crystal, case, theory, remark, energy of the conduction valley at 0.33 of the way from Γ to Z relative to the band edge (undoped host) [eV], change on doping in the energy of the conduction valley at 0.33 of the way from Γ to Z relative to the band edge [eV]
Si3Ge (space group P-4m2) in which Sn replaces 1.04% of the Si atoms (3.8×10²⁰ cm⁻³), "ordered alloy, periodic neutral dopants, 2Si+2Ge neighbor site, undoped r2SCAN lattice parameters, site sym. mm2, w/o SOC", LAK on r²SCAN geometries, "not checked against measurements; another form is close in energy, and other methods may prefer it", 0.156, 0.002